PET-OMat-S (machine-learned potential) gives trigonal HfAlSi (P3212) a lowest ω_opt(Γ) (< 0 if imaginary) of 30.75 cm-1.

HSE gives α-SrSiO3 (C2/c) (-1.6% biaxial strain in the (100) plane) a lowest ω_opt(Γ) (< 0 if imaginary) of 89.13 cm-1.

GGA-PBEsol gives LaPtSb (I41md) an elastic stiffness c33 of 185.3 GPa, an elastic stiffness c44 of 12.30 GPa, a direction-averaged ωp of 2.614 eV, a Drude plasma frequency for light polarized in the basal plane of 2.831 eV, a Drude plasma energy ħω_p along the c axis of 2.113 eV and an orientationally averaged ρλ figure of merit of 25.89 10⁻¹⁶ Ω m².

GGA-PBEsol gives Nb2W3C2N3 (P3m1) a density of states N(E) averaged over approximately EF ± 0.2 eV of 0.204 states/eV per atom, a VRH shear modulus G of 241.1 GPa, a VRH Young's modulus of 594.5 GPa, an elastic stiffness c11 of 674.1 GPa, an elastic stiffness c12 of 200.9 GPa and an elastic stiffness c13 of 196.0 GPa.

B3LYP+SOC gives monoclinic ordered Zr0.5Ti0.5Br4 (P2) a theoretical VBM–CBM gap of 3.3 eV.

HSE gives trigonal NaCaLaF6 (P3) (biaxially strained by -2% in the (0001) plane) a theoretical VBM–CBM gap of 9.8 eV.

HSE gives monoclinic CdHgZn2Se4 (Cm) (ε_[100] = -1%, uniaxial) a theoretical VBM–CBM gap of 1.3 eV.

HSEsol gives rhombohedral InGa3Al3P7 (R3m) a theoretical smallest direct gap of 1.990 eV.

M06-SX predicts that trigonal HgMg3Se3Te (P3m1) has a theoretical VBM–CBM gap of 1.4 eV.

r²SCAN gives BaPdGe2 (R-3m) an ab-plane electron-phonon resistivity at 300 K of 32.44 μΩ cm, a c-axis electron-phonon resistivity at 300 K of 60.53 μΩ cm, a λe-ph of 0.473 and an electron mean free path at 300 K of 6.426 nm.

GGA-PBEsol predicts that tetragonal HfPt2Cu (I4/mmm) has a ΔHf of -0.9 eV atom⁻¹.

LDA predicts that monoclinic MgMn3SeSTe2 (Pm) (with the lattice vectors of MgCd3SeSTe2) has a highest spin magnetic moment among all atomic sites of 4.833 Bohr magnetons.

r2SCAN+SOC predicts that tetragonal BaMgAsF (P4/nmm) has an atomic volume of 23 Å³ per atom.

PET-OMat-S (machine-learned potential) gives tetragonal BaRuAs (P4/nmm) ((001) biaxial strain, ε∥ = +2%, ε⊥ = 0) a lowest ω_opt(Γ) (< 0 if imaginary) of 59.16 cm-1.

PET-OMat-S (machine-learned potential) predicts that triclinic In3GaS2Te4 (P1) has a VRH shear modulus G of 11.50 GPa, a VRH Young's modulus of 28.01 GPa, a maximum phonon frequency at Γ (simulation cell) of 343.8 cm-1, an enthalpy of mixing ΔH_mix from the Cc end members Ga2STe2 and In2STe2 of 2.246 meV atom⁻¹, a Poisson's ratio from the Hill-averaged bulk and shear moduli of 0.218 and a longitudinal sound velocity vl (polycrystalline) of 2.580 km/s.

HSE predicts that cubic ZrNiCuAl (F-43m) (remark: doubtful: it includes the strain energy of another functional's geometry) has a ΔHf of -0.5 eV atom⁻¹.